DFT results

| Compound | System | Functional | Remark | Result |
|---|---|---|---|---|
| an adlayer of CH3C on Al/Cu-terminated θ-CuAl2(101) | 1.41 nm² cell | r2SCAN+rVV10//rev-vdW-DF2 | not checked against measurements; the surface itself rearranges | average formation energy per adsorbate with respect to CH₄ and H₂ gases, 2.8 adsorbates/nm² 2.58 eV; average formation energy per adsorbate with respect to CH₄ and H₂ gases, 4.3 adsorbates/nm² 2.57 eV; average formation energy per adsorbate with respect to CH₄ and H₂ gases, 5.7 adsorbates/nm² 2.56 eV; average formation energy per adsorbate with respect to CH₄ and H₂ gases, 8.5 adsorbates/nm² 2.67 eV; average formation energy per adsorbate with respect to CH₄ and H₂ gases, 9.9 adsorbates/nm² 2.76 eV |
| OH overlayer on the Al/Cu-terminated η2-CuAl(001) surface, indexed with b < c < a | periodic surface cell of 1.23 square nanometres | RPBE//rev-vdW-DF2 | not checked against measurements | average formation energy per adsorbate with respect to H₂O and H₂ gases, 0.8 adsorbates/nm² -1.07 eV |
| an adlayer of IrCp on Ir(100) | 1.19 nm² cell | RPBE//rev-vdW-DF2 | not checked against measurements; a forced packing, past saturation | adsorbate formation energy averaged over the layer, 5.0 nm⁻², with chemical potentials set by Ir(s), CH₄(g) and H₂(g) 7.42 eV |
| adlayer of CoCp on Co/Si-terminated CoSi2(110) | periodic surface cell of 1.62 square nanometres | rev-vdW-DF2 | not checked against measurements; a forced packing, past saturation | adsorbate formation energy averaged over the layer, 4.9 nm⁻², with chemical potentials set by Co(s), CH₄(g) and H₂(g) 5.71 eV |
| CH₃C/NiAl(100) adlayer system with Al termination | periodic surface cell of 1.0 square nanometres | optB88-vdW//rev-vdW-DF2 | not checked against measurements; a forced packing, past saturation | average formation energy per adsorbate with respect to CH₄ and H₂ gases, 12.1 adsorbates/nm² 3.18 eV |
| layer of F atoms on the Al-terminated (110) facet of D0₂₃-type ZrAl₃ | periodic surface cell of 1.47 square nanometres | r2SCAN+rVV10//rev-vdW-DF2 | not checked against measurements; lies above a mixture of thinner and denser layers in rev-vdW-DF2 | mean formation energy per adsorbate at 4.1 per nm², against F₂(g) -4.62 eV; mean formation energy per adsorbate at 6.1 per nm², against F₂(g) -4.58 eV |
| NH₂* on Rh(100) | periodic surface cell of 1.16 square nanometres | RPBE//rev-vdW-DF2 | - | average formation energy per adsorbate with respect to NH₃ and H₂ gases, 11.2 adsorbates/nm² 0.40 eV; average formation energy per adsorbate with respect to NH₃ and H₂ gases, 12.0 adsorbates/nm² 0.49 eV; average formation energy per adsorbate with respect to NH₃ and H₂ gases, 13.8 adsorbates/nm² 0.66 eV |
| NH₂ adlayer on the Si/Ti-terminated Ti₅Si₃(0001) surface | periodic surface cell of 1.44 square nanometres | rev-vdW-DF2 | not checked against measurements; the program warned about an electronic state | average formation energy per adsorbate with respect to NH₃ and H₂ gases, 0.7 adsorbates/nm² -1.58 eV; average formation energy per adsorbate with respect to NH₃ and H₂ gases, 2.8 adsorbates/nm² -1.35 eV; average formation energy per adsorbate with respect to NH₃ and H₂ gases, 4.2 adsorbates/nm² -1.09 eV; average formation energy per adsorbate with respect to NH₃ and H₂ gases, 6.9 adsorbates/nm² -0.81 eV; average formation energy per adsorbate with respect to NH₃ and H₂ gases, 8.3 adsorbates/nm² -0.71 eV; average formation energy per adsorbate with respect to NH₃ and H₂ gases, 9.7 adsorbates/nm² -0.59 eV |
| nickel adatom layer on the aluminum-terminated Ni₂Al₃(101̄1) surface | periodic surface cell of 1.21 square nanometres | RPBE//rev-vdW-DF2 | not checked against measurements | average formation energy per adsorbate at a coverage of 20.7 nm⁻², relative to bulk Ni -0.09 eV |
| adlayer of PtCp on Pt(111) | periodic surface cell of 1.69 square nanometres | RPBE//rev-vdW-DF2 | not checked against measurements; at best metastable in rev-vdW-DF2; a forced packing, past saturation | adsorbate formation energy averaged over the layer, 5.9 nm⁻², with chemical potentials set by Pt(s), CH₄(g) and H₂(g) 8.00 eV |
| adlayer of EtCp on Al/Ru-terminated RuAl(110) | periodic surface cell of 1.01 square nanometres | RPBE//rev-vdW-DF2 | not checked against measurements | average formation energy per adsorbate with respect to CH₄ and H₂ gases, 1.0 adsorbates/nm² 7.65 eV; average formation energy per adsorbate with respect to CH₄ and H₂ gases, 2.0 adsorbates/nm² 7.86 eV; average formation energy per adsorbate with respect to CH₄ and H₂ gases, 3.0 adsorbates/nm² 8.30 eV; average formation energy per adsorbate with respect to CH₄ and H₂ gases, 3.9 adsorbates/nm² 8.72 eV |